Simulation summary

When a (001) slab of insoluble anhydrite (anhydrous calcium sulfate) (10.5-Å-thick slab) is calculated with r2SCAN+D3(BJ)-ATM, the surface energy σ is 0.5 J/m2.

When Cu3Au-type PdAu3(111) surface (9.5-Å-thick slab) is calculated with GGA-PBEsol (remark: doubtful: it includes the strain energy of another functional's geometry), the surface energy σ is 1.2 J/m2.